DFT results

compound & space group & theory & result \\
\hline
PuTcB4 & Pbam, #55 & r2SCAN & D(E_F) with spin-orbit interaction 0.51 per eV per atom \\
Fe3Rh2 & I4/mmm, #139 & HSE06 & calculated electronic band gap 0.0 eV \\